Calculated properties

amorphous InGaZnO₄ quenched at 3 K/ps, Zn atom (bonded to 4 O; 3.89 Å from the defect) at an O vacancy holding one H (charge +1; as H on metal; the missing O was bonded to 2 In and 2 Zn; nearest metals Zn at 1.9 Å, In at 2.0 Å, Zn at 2.3 Å, In at 2.4 Å and Ga at 3.4 Å) by LAK on r²SCAN geometries (remark: such values missed their lab check; a learned potential made the glass) -> C_Q(⁶⁷Zn) -24.4 MHz
hydroxyl-covered (0001) face of alpha-Al₂O₃ bearing 15.3 bridged OH groups per square nanometre, surface O atom (bonded to H and 2 Al, and to Cu of the adsorbate; donating 2 H bonds to O; level with the adsorbate-free surface's top heavy atom) beside the adsorbed product of the step O-H* + [Cu(iPr-amd)]2 → O-Cu2(iPr-amd)* + HiPr-amd (iPr-amd = N,N'-diisopropylacetamidinato), surface coverage 0.73 nm⁻² by r²SCAN on r²SCAN+rVV10 geometries (remark: the product may have lower forms) -> Bader atomic charge q(O) in the electronic ground state -1.44 e, Q_Bader of O (final state, incl. core-hole charge) -0.93 e
Zr [P6₃/mmc], cleavage on the (10-11) plane, bulk interplanar distance at the cut d = 2.06 Å by r2SCAN (remark: r2SCAN probably overstates the clean faces' magnetism) -> maximum local magnetic moment at a rigid opening of 0.6 Å 0.15 μ_B, maximum local magnetic moment at a rigid opening of 0.8 Å 0.20 μ_B, maximum local magnetic moment at a rigid opening of 0.99 Å 0.20 μ_B, maximum local magnetic moment at a rigid opening of 1.05 Å 0.20 μ_B, maximum local magnetic moment at a rigid opening of 3.6 Å 0.13 μ_B, maximum local magnetic moment at large rigid separation 0.23 μ_B
reaction Ni(tmeda)Cl2(g) + 3/2 [Al(N(CH3)2)3]2(g) → NiAl(s) + 2 Al(N(CH3)2)2Cl(g) + tmeda(g) + 5 CH3NCH2(g) + 5/2 H2(g), tmeda: tetramethylethylenediamine by ωB97M(2) with measured sublimation enthalpies and rev-vdW-DF2's formation energy of the solid (remark: the same calculation in ωB97M-V missed its lab check) -> reaction enthalpy at 298 K 7.88 eV
protonolysis reaction RhCl₃(g) + PH₃(g) → Rh(PH₂)Cl₂(g) + HCl(g) by ωB97M-V//ωB97X-D3(BJ) (remark: this method missed its lab check on activation energies; the saddle lies below the separated products; a ground state's spin is unsure) -> activation enthalpy at 298 K relative to the separated reactants on the singlet surface -81.8 kJ mol⁻¹
N₂H₄* dissociation to 2 NH₂* on Rh(111) with 1.9 ethylcyclopentadienyl (EtCp) per nm², supercell area of 1.57 nm² by r²SCAN+rVV10//rev-vdW-DF2 (remark: the same calculation in rev-vdW-DF2 missed its lab check on clean surfaces' barriers; the slab's lower magnetic state isn't used) -> activation energy from the adsorbed reactant 0.44 eV, reverse barrier height, Eb,rev, from products at infinite separation on the surface 1.90 eV
reaction Ni(CH2CHCH2)Cp(g) + 3 SiH3N(CH3)2(g) → NiSi2(s) + CpH(g) + SiH3CH2CHCH2(g) + 3 HN(CH3)2(g) + H2(g) by r²SCAN+rVV10//rev-vdW-DF2 (remark: this method missed its lab check, putting depositions too far uphill) -> ZPE-uncorrected reaction energy (electronic energies only) -1.40 eV, reaction free energy ΔG(T = 200 °C, pi = 1 bar for each gas) -2.38 eV, reaction free energy ΔG(T = 300 °C, pi = 1 bar for each gas) -2.63 eV, reaction free energy ΔG(T = 400 °C, pi = 1 bar for each gas) -2.87 eV
Si-O hydrolysis step in acidic wet etching of SiO₂ (modeled by the SiF₃-OSiH₃ cluster) with aqueous H₃O⁺, microsolvated by 6 extra waters, 1 mol/L etchant, associative route by r²SCAN-D4/SMD//B3LYP-D4 (remark: this method missed its lab check; probably too high, as the hydronium must stay beside the bond) -> free energy of the product complex with respect to the isolated reactants at 25 °C 27.7 kJ mol⁻¹
GaP (F-43m) with Si on 6.25% of the P sites (1.5×10²¹ cm⁻³), periodic array of neutral dopants, at the undoped r2SCAN lattice, no spin-orbit coupling by r2SCAN (remark: not checked against measurements) -> p/NA 1
thermal ALD of NiSi on Ni/Si-terminated NiSi(010) (axes b < a < c) from Ni(EtCp)2, then SiH3CH3, doses: 10 Pa for 2 s then 100 Pa for 10 s, with 5 s purges by a mean-field microkinetic model on RPBE//rev-vdW-DF2 (worse than guessing on published processes) (remark: this model missed its lab check; may include a sideways shift of the top layer, which this method favours; growth from the precursor alone may be false; the model has no sink for the precursor's carbon, so any that stays limits growth; no growth of NiSi; that may be false, as this functional puts deposition too far uphill) -> net growth per cycle (GPC) of Ni at 300 °C 0.00 atoms/nm², net growth per cycle (GPC) of Si at 300 °C 0.00 atoms/nm², net growth per cycle (GPC) of Ni at 400 °C 0.00 atoms/nm², net growth per cycle (GPC) of Si at 400 °C 0.00 atoms/nm²
CH3CH2OH adsorbed on Ir(111) precovered with 1.9 (MeCp) per nm², 1.61 nm² cell by RPBE//rev-vdW-DF2 (remark: the same calculation in rev-vdW-DF2 missed its lab check on clean surfaces; the clean surface's cell may differ in width; it binds differently on the clean surface) -> shift in adsorption energy vs. the clean surface (positive if weaker) 0.31 eV
amorphous In-Zn oxide (In:Zn = 1:2), Zn atom (neighbours O at 1.92, 1.98 and 1.99 Å; H at 1.63 Å; nearest metal Zn at 2.71 Å; 1.63 Å from the defect) at an O vacancy holding one H (charge 0; as H on metal; the missing O was bonded to 1 In and 3 Zn; nearest metals Zn at 2.0 Å, Zn at 2.3 Å, Zn at 2.3 Å, In at 2.4 Å and Zn at 2.7 Å) by LAK on r²SCAN geometries (remark: not checked against measurements; a learned potential made the glass; it may ionize in a larger cell; the isotropic part lacks core polarization; this form is never the stable one in HSE06) -> Fermi contact term a_iso for ⁶⁷Zn 13.9 MHz, principal ⁶⁷Zn hyperfine coupling constant of smallest magnitude 12.6 MHz, principal value of A(⁶⁷Zn) with the second-largest magnitude 12.9 MHz, largest-magnitude principal component of the zinc-67 hyperfine interaction 16.2 MHz
amorphous phase of In-Ga-Zn-O with 5:1:3 cation stoichiometry, O atom (bonded to 3 In and 1 Zn; to 2 In and 1 Zn without the defect; 3.93 Å from the defect) at interstitial H (charge +1; as a hydroxyl; nearest metals Ga at 2.3 Å, In at 2.5 Å, Ga at 2.8 Å, In at 2.9 Å and Zn at 3.0 Å) by HSE06 on r²SCAN geometries (remark: such values missed their lab check; a learned potential made the glass; includes a lasting rearrangement of the glass) -> ¹⁷O NMR quadrupolar coupling parameter C_Q -2.70 MHz
(100) surface of silicon, initially bare with p(2×2) buckled dimers, after addition of 10.2 chlorine atoms per square nanometer, one impact of a neutral 35 eV Ar atom, straight down the normal, aimed 1.55 Å off the Cl atom sitting 0.7 Å below the top and 1.81 Å off the Cl atom sitting 1.9 Å below the top, slab at 0 K, depth measured downward from the host's highest atom, negative above by r²SCAN molecular dynamics (remark: one trajectory, not a mean) -> projectile's kinetic energy 33.6 fs into the simulation 19.75 eV, projectile's kinetic energy 36.3 fs into the simulation 17.75 eV, projectile's kinetic energy 79.3 fs into the simulation 12.64 eV, projectile's kinetic energy 270.3 fs into the simulation 0.30 eV, projectile's kinetic energy 495.3 fs into the simulation 1.18 eV, projectile's kinetic energy 648.3 fs into the simulation 1.29 eV
HfO₂(001) (monoclinic, fluorinated, bridging F: 7.6 nm⁻²), P atom (bonded to 3 H, and to Hf of the surface) of intact adsorbed PH3, surface coverage 0.95 nm⁻² by r²SCAN+rVV10 (remark: one of several forms of this termination; the surface is metastable, as it has a lower form) -> phosphorus–hydrogen bond length 1.41 Å, phosphorus–hafnium bond distance to the surface 2.83 Å, height above the topmost non-hydrogen atom of the adsorbate-free surface 1.5 Å
*CH₃CHI → *CH₂CHI + *H over Pt(111) by rev-vdW-DF2 (remark: this method missed its lab check) -> activation energy from the adsorbed reactant 0.95 eV
wurtzite GaN [P63mc], Li on Ga's site next to O on N's site, charge +1, spin 1, about C1 symmetry, nucleus: Ga with 4 N at 1.93 to 1.95 Å, 1.95 Å from the atom with the most spin, the highest in isotropic coupling's size of 3 such by HSE06 -> ⁶⁹Ga quadrupolar coupling constant CQ 13.8 MHz, EFG asymmetry (Vxx − Vyy)/Vzz 0.09, Voronoi spin population of the atom -0.004 electrons, integrated s spin density inside the atomic PAW sphere -0.006 electrons, atomic p spin population ρp (PAW sphere) -0.008 electrons, d-orbital spin population in the atom's PAW sphere 0.010 electrons
the reaction Rh(PF3)* → Rh* + PF3* on Si-terminated MnP-type RhSi(011) (axes b < a < c) precovered with 15.2 Si per nm², 1.58 nm² cell by harmonic transition-state theory on optB88-vdW//rev-vdW-DF2 (remark: the same calculation in rev-vdW-DF2 missed its lab check on clean surfaces' barriers; the surface itself rearranges; only an estimate, as no saddle converged) -> decadic logarithm of the forward rate coefficient in s⁻¹ at 200 °C -3.2, decadic logarithm of the forward rate coefficient in s⁻¹ at 300 °C -0.3, decadic logarithm of the forward rate coefficient in s⁻¹ at 400 °C 1.7, lg(k_rev/s⁻¹) at 300 °C, site-normalised, unit coverages 10.1
GaAs:Ti (F-43m, N_Ti = 6.9×10²⁰ cm⁻³, 3.12% of Ga sites), without spin-orbit coupling, r2SCAN cell size and shape kept as before doping, periodically spaced neutral dopants, local point group -42m by LAK on r²SCAN geometries (remark: not checked against measurements; another form is close in energy, and other methods may prefer it) -> calculated mean energy of the second-lowest majority-spin in-gap impurity band relative to the VBM 1.21 eV, calculated bottom of the second majority-spin impurity band from the bottom of the gap, above the valence-band edge 1.15 eV, calculated upper edge of the second-lowest majority-spin in-gap impurity band relative to the VBM 1.27 eV, filling fraction of the second-lowest in-gap impurity band in the majority-spin channel 0.0 %, Ti character of the second-lowest majority-spin impurity band in the band gap 81 %, share of the second-lowest majority-spin intragap impurity band carried by the host atoms adjacent to the Ti dopant 3 %
NH₂/NH-terminated β-Si₃N₄(101̄0) (4.5/4.5 per nm²) after swapping 0.8 NH₂ per nm² for F, reaction NH2(surface) + 1/2 F2(g) → F(surface) + 1/2 N2(g) + H2(g), 1.32 nm² supercell by RPBE//r²SCAN+rVV10 (remark: not checked against measurements) -> average ΔE of reaction over the coverage range from zero to the present coverage -3.09 eV
N on Si's site with added H near the interface of nitrided SiO2 on Si(001), z = 2.6 Å into Si, with z = 0 at interface 1 by r2SCAN (remark: one site in one model; includes a wider rearrangement of the stack; its rebonding leaves an atom further out short of a bond; the passivant doesn't stay bonded at the defect; not checked against measurements) -> hydrogen binding energy (positive when bound, relative to the free atom) for a charge-conserving reaction at q = +1 3.95 eV
NF₃ on free-standing monolayer MoS₂ with 1/16 of the top-layer S atoms removed, coverage 0.72 per nm², reacted: split into NF2 (unbound) and F (on Mo), 1 F-N bond opened by ωB97M-V//r²SCAN+rVV10 (remark: not checked against measurements; other products may be lower) -> reactive adsorption energy relative to the gas-phase molecule (negative = exothermic) -2.33 eV
hydroxylated α-cristobalite SiO₂(101) (single silanols, 4.9 OH/nm²), band of the O-H stretch of hydrogen-bonded OH bonded to Si (the lower in wavenumber of 2 such; one mode per cell) at the reacting site after the step O-Ru(C5H5)(CO)2* + H2O → O-Ru(OH)(CO)2* + CpH (earlier: RuCpEt(CO)2 binds at O-H and loses Et as C2H6), 1.6 nm² surface cell by r²SCAN+rVV10 (remark: such values missed their lab check in r2SCAN+rVV10; the product may have lower forms) -> harmonic vibrational frequency 2713 cm⁻¹, harmonic frequency ω of the deuterated analog (D for H) 1988 cm⁻¹
ZB ZnO containing yttrium dopants on 12.5% of cation sites and compensating cation vacancies at a site fraction of 6.25%, cell and ions relaxed to zero stress, single Zn₃₉Y₆O₄₈ SQS cell by HSE06 on r²SCAN+rVV10 geometries (remark: not checked against measurements) -> VBM position with the wurtzite VBM as zero, anion-aligned -0.25 eV, ΔEc relative to wurtzite (anion-aligned) -0.08 eV